Simulation summary

| compound | space group | system | theory | remark | result |
|---|---|---|---|---|---|
| MoN | Pnma | Cl migration by the interstitial mechanism, at rest Cl takes a site of N and pushes that atom out, in the fastest direction, along [010], under 1 bar of Cl2, as if the solution stayed dilute and no compound formed | r²SCAN+rVV10 + harmonic transition-state theory on rescaled r²SCAN geometries and vibrations | not checked against measurements; the defect's cell may have distorted, which slightly raises its energy; the small cell strains the interstitial, raising its energy; the small cell strains the saddle, raising its energy; an unconverged hop may be higher; a lower path may have been missed | log10 of the permeability in atoms/(m s) (100 °C) -128.1; log10 of the permeability in atoms/(m s) (400 °C) -63.4; log10 of the permeability in atoms/(m s) (800 °C) -33.3 |
| W (tungsten) | Pm3̄n | boron diffusing interstitially, P_B₂H₆ = P_H₂ = 1 bar, hypothetical dilute solution with compound formation suppressed | PBEsol + harmonic transition-state theory on rescaled r²SCAN geometries and vibrations | the same calculation in r2SCAN missed its lab check on diffusivities | log10 of the permeability in atoms/(m s) (100 °C) -3.7; log10 of the permeability in atoms/(m s) (400 °C) 10.3; log10 of the permeability in atoms/(m s) (800 °C) 16.9 |
| RuAl | Pm-3m | I migration by the interstitial mechanism, at rest I takes a site of Al and pushes that atom out, under 1 bar each of HI and H2, as if the solution stayed dilute and no compound formed | r²SCAN + harmonic transition-state theory | not checked against measurements; the lowest interstitial has a host atom off its site, which may take a high barrier to reach; the small cell strains the interstitial, raising its energy; the small cell strains the saddle, raising its energy; reaching this path from the most stable site may cost more | log10 of the permeability in atoms/(m s) (100 °C) -119.2; log10 of the permeability in atoms/(m s) (400 °C) -58.5; log10 of the permeability in atoms/(m s) (800 °C) -30.2 |
| WC (tungsten carbide) | P6̄m2 | bromine diffusing interstitially, Br on the C site with that C atom displaced, fastest direction, in the (001) plane, 1 bar each of HBr and H₂, dilute limit, no compound formation | r²SCAN+rVV10 + harmonic transition-state theory on rescaled r²SCAN geometries and vibrations | not checked against measurements; the small cell strains the interstitial, raising its energy; the small cell strains the saddle, raising its energy; one saddle of the network is mostly a move of host atoms, with an assumed prefactor; a lower path may have been missed | log10 of the permeability in atoms/(m s) (100 °C) -222.1; log10 of the permeability in atoms/(m s) (400 °C) -115.7; log10 of the permeability in atoms/(m s) (800 °C) -66.2 |
| Ti₅Si₃ (pentatitanium trisilicide) | P6₃/mcm | bromine diffusing interstitially, along the fastest direction [001], p(Br₂) = 1 bar, assuming a dilute solution and no compound formation | r²SCAN+rVV10 + harmonic transition-state theory on rescaled r²SCAN geometries and vibrations | not checked against measurements; one saddle of the network is mostly a move of host atoms, with an assumed prefactor; beyond the dilute limit, so only a formal value | log10 of the permeability in atoms/(m s) (100 °C) -16.5 |
| Ti₂N (dititanium nitride) | P4₂/mnm | sulfur diffusing interstitially, S on the N site with that atom kicked out in the ground state, along the fastest diffusion direction, [001], at 1 bar S₂, assuming a dilute solution and no compound formation | PBEsol + harmonic transition-state theory on rescaled r²SCAN geometries and vibrations | not checked against measurements; the lowest interstitial has a host atom off its site, which may take a high barrier to reach; in the undisturbed crystal it would dissolve less, bind to vacancies more strongly and perhaps move faster; one saddle of the network is mostly a move of host atoms, with an assumed prefactor; reaching this path from the most stable site may cost more; beyond the dilute limit, so only a formal value | log10 of the permeability in atoms/(m s) (100 °C) 21.7; log10 of the permeability in atoms/(m s) (400 °C) 19.5; log10 of the permeability in atoms/(m s) (800 °C) 18.6 |
| MoSi₂ (molybdenum disilicide) | I4/mmm | fluorine diffusing interstitially, along the fastest axis, parallel to the (001) plane, HF and H₂ partial pressures of 1 bar each, dilute-solution approximation, compound formation neglected | r²SCAN+rVV10 + harmonic transition-state theory on rescaled r²SCAN geometries and vibrations | not checked against measurements | log10 of the permeability in atoms/(m s) (100 °C) -58.1; log10 of the permeability in atoms/(m s) (400 °C) -24.2; log10 of the permeability in atoms/(m s) (800 °C) -8.4 |
| PtAl₂ (platinum dialuminide) | Fm3̄m | carbon diffusing interstitially, C replacing Pt at rest, the Pt atom kicked out, gas reference CH₄ and H₂ at 1 bar each, dilute, no compounds formed | RPBE + harmonic transition-state theory on rescaled r²SCAN geometries and vibrations | not checked against measurements; the lowest interstitial has a host atom off its site, which may take a high barrier to reach; in the undisturbed crystal it would dissolve less, bind to vacancies more strongly and perhaps move faster | log10 of the permeability in atoms/(m s) (100 °C) -33.5; log10 of the permeability in atoms/(m s) (400 °C) -6.0; log10 of the permeability in atoms/(m s) (800 °C) 7.0 |
| NbB₂ (niobium diboride) | P6/mmm | oxygen diffusing interstitially, fastest direction, in the (001) plane, at 1 bar O₂, assuming a dilute solution and no compound formation | r²SCAN+rVV10 + harmonic transition-state theory on rescaled r²SCAN geometries and vibrations | not checked against measurements; the real crystal is probably full of vacancies, unlike this ideal one | log10 of the permeability in atoms/(m s) (100 °C) -17.4; log10 of the permeability in atoms/(m s) (400 °C) -1.9; log10 of the permeability in atoms/(m s) (800 °C) 5.3 |
| Ta (tantalum) | Im3̄m | nitrogen diffusing interstitially, at 1 bar N₂, assuming a dilute solution and no compound formation | r²SCAN + harmonic transition-state theory | this method missed its lab check on diffusivities; beyond the dilute limit, so only a formal value | log10 of the permeability in atoms/(m s) (100 °C) 37.4; log10 of the permeability in atoms/(m s) (400 °C) 28.8; log10 of the permeability in atoms/(m s) (800 °C) 24.9 |
| Ni₃Al (trinickel aluminide) | Pm3̄m | phosphorus diffusing interstitially, migrating phosphorus ejects and replaces a lattice nickel atom, exposed to PH₃ and H₂ at 1 bar each, for a hypothetical dilute solution that forms no compound | RPBE + harmonic transition-state theory on rescaled r²SCAN geometries and vibrations | not checked against measurements; run without spin, though r2SCAN would give the crystal moments; beyond the dilute limit, so only a formal value | log10 of the permeability in atoms/(m s) (800 °C) 14.2 |
| TiAl3 | I4/mmm | P migration by the interstitial mechanism, on the way P takes a site of Al and pushes that atom out, in the fastest direction, along [001], under 1 bar each of PH3 and H2, as if the solution stayed dilute and no compound formed | PBEsol + harmonic transition-state theory on rescaled r²SCAN geometries and vibrations | not checked against measurements | log10 of the permeability in atoms/(m s) (100 °C) -10.2; log10 of the permeability in atoms/(m s) (400 °C) 4.9; log10 of the permeability in atoms/(m s) (800 °C) 12.1 |
| HfB2 | P6/mmm | F migration by the interstitial mechanism, in the fastest direction, within the (001) plane, under 1 bar of F2, as if the solution stayed dilute and no compound formed | r²SCAN+rVV10 + harmonic transition-state theory on rescaled r²SCAN geometries and vibrations | not checked against measurements | log10 of the permeability in atoms/(m s) (100 °C) -42.9; log10 of the permeability in atoms/(m s) (400 °C) -15.8; log10 of the permeability in atoms/(m s) (800 °C) -3.1 |
| VSi2 | P6222 | P migration by the interstitial mechanism, on the way P takes a site of Si and pushes that atom out, in the fastest direction, along [001], under 1 bar of P2, as if the solution stayed dilute and no compound formed | r²SCAN + harmonic transition-state theory | not checked against measurements; one saddle of the network is mostly a move of host atoms, with an assumed prefactor; a lower path may have been missed | log10 of the permeability in atoms/(m s) (100 °C) -44.3; log10 of the permeability in atoms/(m s) (400 °C) -16.7; log10 of the permeability in atoms/(m s) (800 °C) -3.9 |
| Mo₂C (dimolybdenum carbide) | Pbcn | boron diffusing interstitially, along [001], the fastest diffusion direction, p(B₂H₆) = p(H₂) = 1 bar, assuming a dilute solution and no compound formation | r²SCAN + harmonic transition-state theory | not checked against measurements; one saddle of the network is mostly a move of host atoms, with an assumed prefactor; beyond the dilute limit, so only a formal value | log10 of the permeability in atoms/(m s) (400 °C) 6.5; log10 of the permeability in atoms/(m s) (800 °C) 14.5 |
| Ta5N6 | P63/mcm | F migration by the interstitial mechanism, in the fastest direction, along [001], under 1 bar each of HF and H2, as if the solution stayed dilute and no compound formed | r²SCAN + harmonic transition-state theory | not checked against measurements; the real crystal is probably full of vacancies, unlike this ideal one; one saddle of the network is mostly a move of host atoms, with an assumed prefactor | log10 of the permeability in atoms/(m s) (100 °C) -49.3; log10 of the permeability in atoms/(m s) (400 °C) -19.7; log10 of the permeability in atoms/(m s) (800 °C) -5.9 |